DFT results

* Cr4VTe8 (P-3m1), tin substitutional on chromium (Sn_Cr) (8-fold site), 1 of 8 replaced: PBEsol+DMFT maximum long-time d-shell magnetic moment in the paramagnetic phase 3.202 μB, largest instantaneous d-electron local moment 3.446 μB
* FePt2Ga (I4/mmm), (100) facet, film thickness 7.8 Å: DFT (r2SCAN) vacuum work function 4.74 eV
* Ir5Pd (P-3m1), (10-10) facet, film thickness 9.4 Å: BLYP density of states within about 0.2 eV of the Fermi energy 1.187 states/eV per atom
* ScHfRhCo (F-43m), (110) facet, film thickness 4.5 Å: r2SCAN+SOC density of states within about 0.2 eV of the Fermi energy 0.828 states/eV per atom, largest local spin magnetic moment μ_spin 1.256 μB, maximum absolute local orbital moment 0.068 μB
* Mo3ReS4Se4 (Imm2), neutral Re interstitial, 24-atom cell: DFT (LDA) (remark: doubtful: the cells may differ in a second way, such as a distortion that only some of them made, so their differences needn't come from the stated change) density of states within about 0.4 eV of the Fermi energy 0.203 states/eV per atom
* ordered PbS0.75Se0.25 (Pmmn): DFT (r2SCAN) (remark: doubtful) hole eff. mass (directional harmonic avg.) 0.146 m0
* Pb2CdO2Cl2 (C2/m), freestanding sheet, 2 monolayers: optB88-vdW conduction band minimum below the vacuum level 3.27 eV
* Rb2KAu3Bi2 (R-3m): hybrid DFT (HSE06) computed largest gap near E_F 1.429 eV, computed occupied-unoccupied gap 1.429 eV
* PdAuAgCu (P4mm), (110) facet, film thickness 4.0 Å: DFT (LDA) (remark: doubtful: it includes the strain energy of another functional's geometry) surface energy γ 1.79 J/m2
* La8RhGe5 (I-4), neutral rhodium-on-lanthanum antisite (RhLa) (9-fold site), supercell of 28 atoms: BLYP density of states within about 0.4 eV of the Fermi energy 0.677 states/eV per atom
* ordered Mg0.5Hg0.5O (R-3m): DFT (LDA) volume 13.0 Å^3/atom
* Ga4SnSb2Te (I-42m): HSEsol computed largest gap near E_F 0.799 eV, computed occupied-unoccupied gap 0.799 eV
* wurtzite InSb, cadmium substitutional on indium (CdIn), with 12.5% cadmium: hybrid DFT (HSE06) computed largest gap near E_F 0.259 eV, computed occupied-unoccupied gap 0.000 eV [expt.: undoped InSb (ZnS type, F-43m): band gap = 0.17 eV (298 K)]
* Ca2NiO4 (Fd-3m): DFT-PBEsol ΔE_f -1.78 eV per atom
* MgGaAlS3Te (P1): PET-OMat-S (machine-learned potential) bulk elastic modulus 36 GPa
* Rh6NiAl5 (Cmmm): DFT-PBEsol (remark: without LO-TO splitting) ω_max(Γ) 394 1/cm